{"compound": "Ta2CSeS", "space_group": "P63mc, #186", "method": "r²SCAN+rVV10", "magnetization M [μ_B/atom]": 0.00}
{"compound": "La12CoNi9Ir2Al12", "space_group": "Pm, #6", "method": "r²SCAN+rVV10", "magnetization M [μ_B/atom]": 0.00}
{"compound": "GdAg8Hg16Ga7S32", "space_group": "P-42m", "method": "HSEsol", "remark": "the magnetic order is undecided", "magnetization M [μ_B/atom]": 0.11}
{"compound": "Cs2Cd2O3", "space_group": "P21/m, #11", "method": "DFT (r2SCAN)", "magnetization M [μ_B/atom]": 0.00}
{"compound": "Pd18P23S13", "space_group": "P1, #1", "method": "DFT (r2SCAN)", "magnetization M [μ_B/atom]": 0.00}
{"compound": "LiMnNiSn", "space_group": "F-43m, #216", "method": "DFT (r2SCAN)", "magnetization M [μ_B/atom]": 1.02}
{"compound": "ScGa3N4", "space_group": "Pmn21", "method": "DFT (r2SCAN)", "magnetization M [μ_B/atom]": 0.00}
{"compound": "Ag2CdSnSe2S2", "space_group": "Pm, #6", "method": "r²SCAN+rVV10", "magnetization M [μ_B/atom]": 0.00}
{"compound": "NaCoP", "space_group": "P4/nmm", "method": "DFT (r2SCAN)", "remark": "the magnetic order is undecided", "magnetization M [μ_B/atom]": 0.19}
{"compound": "Co3Ni4Al4Si14", "space_group": "R-3m, #166", "method": "DFT (r2SCAN)", "magnetization M [μ_B/atom]": 0.00}
{"compound": "Na7Ba8AgTe8F8", "space_group": "P-42m, #111", "method": "r²SCAN+rVV10", "magnetization M [μ_B/atom]": 0.00}
{"compound": "Ag2Ga2Te3Se", "space_group": "C2, #5", "method": "r²SCAN+rVV10", "magnetization M [μ_B/atom]": 0.00}
{"compound": "La16Ni7VO24F16", "space_group": "P-1", "method": "r²SCAN+U", "remark": "the magnetic order is undecided", "magnetization M [μ_B/atom]": 0.08}
{"compound": "RhVO4 (rhodium vanadate)", "space_group": "P21, #4", "method": "r²SCAN+U", "magnetization M [μ_B/atom]": 0.00}
{"compound": "Ti4Sn2O9", "space_group": "P321, #150", "method": "DFT (r2SCAN)", "remark": "the magnetic order is undecided", "magnetization M [μ_B/atom]": 0.01}
{"compound": "NbMoBC", "space_group": "Cmcm, #63", "method": "DFT (r2SCAN)", "magnetization M [μ_B/atom]": 0.00}